Q: What does r2SCAN give for orthorhombic SrNiC$_{2}$ (Amm2, orthorhombic)?
A: The theoretical band-gap energy is 0.18 eV.

Q: What does DD-r²SCANH with spin-orbit coupling give for monoclinic CsNaCdO$_{2}$ (C2/m, monoclinic)?
A: The theoretical band-gap energy is 3.61 eV.

Q: What does an optimally tuned hybrid with spin-orbit coupling give for monoclinic BaPbO$_{2}$ (Cc, monoclinic)?
A: The theoretical band-gap energy is 2.91 eV.

Q: What does PBE give for trigonal ThIr$_{2}$P$_{2}$ (P3$_{1}$21, trigonal)?
A: The theoretical band-gap energy is 0.00 eV.